First-principles data

Q: What does HISS give for the (11-20) face of rhombohedral AsGa3InSb3 (R3m) (film 8.6 angstroms in thickness)?
A: The calculated energy band gap is 1.52 eV.

Task: estimate the r²SCAN result for the (110) face of cubic ErTl (Pm-3m) (film 10.6 angstroms in thickness) (remark: doubtful: the cells may be in different spin or electronic states, so their differences needn't come from the stated change).
Answer: work function Φ 3.63 eV

Q: What does HSE06 give for a (100) slab of C2CoSc (about 12 Å thick, with iridium in place of the outermost cobalt)?
A: The DOS near EF (about ±0.2 eV) is 0.183 states/eV per atom.

Q: What does PET-OMat-S (machine-learned potential) give for Ge substituting for Cu in chalcopyrite CuBSe2 (I-42d) (1 in 10)?
A: The ΔE_sub is 2.34 eV.

Q: What does LDA give for WAs4 (C2/c)?
A: The DOS near EF (about ±0.4 eV) is 0.315 states/eV per atom.

Task: estimate the r²SCAN result for a neutral C vacancy in Ca2IrAgC (P4/mmm) (30-atom cell).
Answer: mean outward relaxation of the nearest neighbours around the defect -0.058 Å and greatest distance moved by any host atom 0.095 Å

Task: estimate the PBEsol result for the (100) surface of SrSbO2Cl (Cmcm) (8.5 Å film).
Answer: surface energy 0.84 J m-2

Q: What does SevenNet-0+D3(BJ) (machine-learned potential) give for a free-standing 2D crystal of tetragonal INTh (P4/nmm) (1 monolayer)?
A: The cleavage energy is 0.32 J m-2.

Task: estimate the r²SCAN result for the (100) surface of Ti3CN2 (P4/nmm) (7.5 Å film).
Answer: calculated energy band gap 0.00 eV

Q: What does SevenNet-0 (machine-learned potential) give for Fe6AlIn3Si6 (P1)?
A: The bulk elastic modulus is 151 GPa.

Q: What does PET-OMat-S (machine-learned potential) give for Ga replacing Si (Ga_Si) (3-fold site) in monoclinic NiRhScSi3 (C2/m) (substituted fraction x = 1/24)?
A: The ΔE_sub is 0.33 eV.

Q: What does HSE06 give for a neutral Nb vacancy (site 2 of 2) in Ta10Nb3 (P-1) (26-atom cell, Ta-rich) (remark: doubtful: it includes the strain energy of another functional's geometry)?
A: The E_form is 3.12 eV.